First-principles data

We ran HSE06 on hydrogen at an interstitial site (Hᵢ) in IrSbTe (P2₁3, No. 198) and found that its transition level above valence band (+1/0) is 1.23 eV and its transition level below conduction band (+1/0) is 0.03 eV. When antimony incorporated on the tin sublattice (Sb_Sn) in kesterite Cu₂ZnSnSe₄ (I4̄, No. 82) is calculated with r2SCAN with HSE06 band edges, the transition level above valence band (+1/0) is 0.49 eV and the transition level below conduction band (+1/0) is 0.28 eV. We ran HSE06 on a vacant nitrogen site (Vac_N) in B1 AlN and found that its transition level above valence band (0/-1) is 4.90 eV and its transition level below conduction band (0/-1) is 1.16 eV. We ran r2SCAN+rVV10 with HSE06 band edges on a vacant cesium site (Vac_Cs) in CsCdAsSe₃ (P2₁/c, No. 14) (remark: further charges may be stable) and found that its transition level above valence band (0/-1) is 0.55 eV and its transition level below conduction band (0/-1) is 2.28 eV.